Simulation summary

Task: estimate the r²SCAN result for a Li substitutional on Ga (Li_{Ga}) in Y2GaSnGe (yttrium gallium tin germanide) (#11) (1 in 6).
Answer: energy of substitution 0.84 eV

Task: estimate the SevenNet-0 (machine-learned potential) result for a Mn substitutional on Co (Mn_{Co}) in TiTaRuCo intermetallic (#47) (1 in 8).
Answer: energy of substitution -0.40 eV

Task: estimate the r2SCAN+SOC result for an As substitutional on Cu (As_{Cu}) in stannite Cu2ZnGeTe4 (1 in 8) (remark: doubtful: it includes the strain energy of another functional's geometry).
Answer: energy of substitution 2.38 eV

Q: What does r²SCAN give for Pb substituting for Au in K3Au3As2 (R-3m) (1 in 12)?
A: The energy of substitution is 1.83 eV.

Task: estimate the HSE06 result for Co substituting for Mg in MgC2 (P42/mnm) (1 in 16).
Answer: energy of substitution 1.65 eV

Q: What does OFR2 give for an As substitutional on S (As_{S}) in 1T-niobium disulphide (1 in 18) (remark: doubtful: it includes the strain energy of another functional's geometry)?
A: The energy of substitution is 1.56 eV.

Task: estimate the PBEsol result for a Zr substitutional on Sc (Zr_{Sc}) (next to 5 Cl and 1 Co) in Sc7CoCl12 (scandium cobalt chloride) (#148) (1 in 14).
Answer: energy of substitution 0.78 eV

Q: What does PBEsol give for Fe substituting for V (site 4 of 4) in V15Ru (Pm-3m) (1 in 30)?
A: The energy of substitution is -0.59 eV.

Q: What does MACE-MPA-0+D3(BJ) (machine-learned potential) give for an As substitutional on Al (As_{Al}) in Nb3Al2C (niobium aluminum carbide) (#213) (1 in 8)?
A: The energy of substitution is 0.47 eV.

Task: estimate the HSE06 result for Cl substituting for B in La3Pt9ZnB2 (P-3m1) (1 in 4).
Answer: energy of substitution 1.26 eV

Q: What does AM05 give for a Bi substitutional on Te (Bi_{Te}) (next to 3 Ba, 2 Ca and 1 Sr) in ordered Ba0.5Sr0.25Ca0.25Te (#10) (1 in 16) (remark: doubtful: it includes the strain energy of another functional's geometry)?
A: The energy of substitution is 2.67 eV.

Q: What does rev-vdW-DF2 give for a Si substitutional on P (Si_{P}) in BeGePAs (#9) (1 in 8) (remark: doubtful: it includes the strain energy of another functional's geometry)?
A: The energy of substitution is 1.51 eV.

Task: estimate the r²SCAN result for an Os substitutional on Fe (Os_{Fe}) in Nb2V3Fe intermetallic (#166) (1 in 4).
Answer: energy of substitution -1.42 eV

Task: estimate the r²SCAN result for Hg substituting for B in BaB2VO6 (R-3) (1 in 8).
Answer: energy of substitution 7.34 eV

Q: What does PET-OMat-S (machine-learned potential) give for Ni substituting for Co in Sc3CoAl5 (Amm2) (1 in 4)?
A: The energy of substitution is -0.30 eV.

Q: What does PBEsol give for an Au substitutional on Pd (Au_{Pd}) (next to 12 Pd) in TiPd7 intermetallic (#12) (1 in 28) (remark: doubtful: it relaxed to a cell whose proportions differ from the given one's by over 8%)?
A: The energy of substitution is -0.14 eV.

Q: What does PBEsol give for Ga substituting for Nb in NbAu2 (P6/mmm) (1 in 9) (remark: doubtful)?
A: The energy of substitution is 1.10 eV.

Q: What does HSE06 give for a Gd substitutional on La (Gd_{La}) in SrLaIr intermetallic (#156) (1 in 9)?
A: The energy of substitution is 0.34 eV.

Task: estimate the vdW-DF3-opt1 result for a Se substitutional on Te (Se_{Te}) (5-fold site) in TaCoTe2 (tantalum cobalt telluride) (#14) (1 in 16) (remark: doubtful: it includes the strain energy of another functional's geometry).
Answer: energy of substitution -0.50 eV

Task: estimate the r²SCAN result for a La substitutional on Ca (La_{Ca}) (8-fold site) in Ca3RhZn3 intermetallic (#2) (1 in 12) (remark: doubtful: it includes the strain energy of another functional's geometry).
Answer: energy of substitution -0.42 eV

Task: estimate the WC result for I substituting for Te (site 2 of 2) in Ge7S3Se2Te2 (P1) (1 in 4) (remark: doubtful: it includes the strain energy of another functional's geometry).
Answer: energy of substitution 0.50 eV

Task: estimate the PET-MAD-S 1.6 (machine-learned potential) result for a Nb substitutional on Ge (Nb_{Ge}) in A15 Mo3Ge (1 in 8).
Answer: energy of substitution 1.05 eV

Task: estimate the MS-B86bl result for a Ba substitutional on K (Ba_{K}) in KYRuH6 (potassium yttrium ruthenium hydride) (#216) (1 in 8) (remark: doubtful: it includes the strain energy of another functional's geometry).
Answer: energy of substitution -0.22 eV

Task: estimate the HSE06 result for a Sn substitutional on P (Sn_{P}) in CaAuP (calcium gold phosphide) (#194) (1 in 8) (remark: doubtful: it includes the strain energy of another functional's geometry).
Answer: energy of substitution 0.97 eV